Simulation summary

Calculations on an O atom (bonded to 1 In and 2 Zn at 1.90 to 2.01 Å) in amorphous InGaZnO4 of low density (4.75 g/cm³) (defect-free, quenched sample 2) with DFT-r2SCAN (remark: such values missed their lab check; a learned potential made the glass) yield a quadrupole coupling C_Q of ¹⁷O of 4.02 MHz and a field-gradient asymmetry η of 0.61.